First-principles data

| crystal | space group | system | functional | remark | result | expt. |
|---|---|---|---|---|---|---|
| dolomite-type SrB2SnO6 | - | +3% biaxial strain in the (0001) plane, other dimensions held | DFT (PBE) | - | frequency of the lowest Γ-point optical mode (negative values denote imaginary frequencies) 100.6 1/cm; ⟨ε_∞⟩ 3.250; polarization-averaged long-wavelength refractive index 1.803; n_e − n_o -0.190 | - |
| Nd2PdO4 | I4/mmm | - | DFT (PBE) | - | V/N 14 A^3/atom | - |
| NiPt | P3m1 | -0.8% biaxial strain in the (11-20) plane | PET-OMat-S (machine-learned potential) | - | E_strained − E_unstrained 1.914 meV/atom; average of the two in-plane principal stresses (tension taken as positive) -2.846 GPa | - |
| AgCoGaF6 | P321 | - | r2SCAN meta-GGA | - | total magnetic moment per atom 0.3 μB per atom | - |
| NiRu | P4/mmm | - | DFT-LDA | - | computed energy gap 0.0 eV | - |
| PtAu | R-3m | - | EAM (force field) | - | total-energy difference E − E_Pm 41.53 meV/atom | - |
| MgCdHgSe3 | P3m1 | -0.8% biaxial strain in the (11-20) plane | PBEsol+D3(BJ) | - | hole effective mass m_h* harmonically averaged over directions 0.144 m₀ | - |
| HfZrO4 (hafnium zirconate) | Cmmm | +1.6% uniaxial strain along [001] | DFT (PBEsol) | - | static ε_r 33 | Hf0.5Zr0.5O2 (alloy): static permittivity = 61 (10 nm film, 1 kHz, zero bias, oxygen-deficient (0.1 s ozone dose), mixed orthorhombic/tetragonal, small-signal capacitance) |
| Mn2CoPd | P4/mmm | -2% uniaxial strain along [001] | DFT-LDA | - | DOS near E_F (about ±0.2 eV) 0.665 states/eV per atom; mean Fermi velocity ⟨v_F⟩ 3.054 10⁵ m/s; spin polarization near E_F 47.24 %; max. atomic spin moment m_s 3.360 μB | - |
| Al5PAs4 | R3m | -0.5% biaxial strain in the (0001) plane | vdW-DF-cx | - | hole effective mass m_h* harmonically averaged over directions 0.274 m₀; E_strained − E_unstrained 0.580 meV/atom; average of the two in-plane principal stresses (tension taken as positive) -0.830 GPa | - |
| InGaAlSb3 | Imm2 | +1% uniaxial strain along [001] | DFT (PBE) | - | computed smallest direct gap 0.246 eV | - |
| SrPbZr2O6 | I-42m | -3% biaxial strain in the (001) plane | MACE-MPA-0 (machine-learned potential) | - | V/N 14 A^3/atom | - |
| V2InC | P63/mmc | +3% uniaxial strain along [1-100] | DFT (PBE) | - | V/N 14 A^3/atom | - |
| Fe4GeSi3 | R3 | +3% biaxial strain in the (0001) plane | AM05 | - | total magnetic moment per atom 0.4 μB per atom | - |
| MoPtSe4 | P-6m2 | - | DFT-LDA | doubtful: it includes the strain energy of another functional's geometry | formation energy -0.3 eV per atom | - |
| MgZn5O6 | P3m1 | +3% uniaxial strain along [1-100] | PET-OMat-S+D3(BJ) (machine-learned potential) | - | V/N 12 A^3/atom | - |
| CdSnO3 (cadmium metastannate) | R32 | +0.8% biaxial strain in the (11-20) plane | CHGNet 0.3.0 (machine-learned potential) | - | V/N 14 A^3/atom | - |
| ZrSnTe4 | - | sheet, +2.4% uniaxial strain along a shortest lattice vector | r2SCAN meta-GGA | - | workfunction 5.4 eV | - |
| B6N5P | Cm | +1% biaxial strain in the (010) plane | GFN1-xTB (tight binding) | - | m_e* 1.73 m₀ | - |
| FeCo2Ni | Pmm2 | - | DFT (PBEsol) | - | formation energy 0.0 eV per atom | - |
| MgSn5O6 | Cm | - | SCAN | - | m_e* 0.33 m₀ | - |
| GeBi3SbS7 | P3m1 | - | rev-vdW-DF2 | - | V/N 25 A^3/atom | - |
| Sr2Y2CP2 | P-6m2 | +3% uniaxial strain along [1-100] | PET-MAD-S 1.6 (machine-learned potential) | - | V/N 27 A^3/atom | - |
| V3NiP4O16 | Pm | - | PBE+U | - | V/N 12 A^3/atom | - |